DFT results

We ran DD-RSH-CAM, as a correction to r2SCAN on tetragonal ordered ZnSe0.5S0.5(112) surface in P-4m2, tetragonal and found that its ionization energy (IE) calculated with the DD-RSH-CAM hybrid functional is 6.84 eV and its EA (DD-RSH-CAM) is 3.46 eV.

We ran DD-RSH-CAM, as a correction to r2SCAN on beta-magnesium silicide(111) surface and found that its ionization energy (IE) calculated with the DD-RSH-CAM hybrid functional is 3.35 eV and its EA (DD-RSH-CAM) is 2.81 eV.

We ran DD-RSH-CAM, as a correction to r2SCAN on monoclinic BaSF(111) surface in C2/m, monoclinic and found that its ionization energy (IE) calculated with the DD-RSH-CAM hybrid functional is 5.60 eV and its EA (DD-RSH-CAM) is 0.69 eV.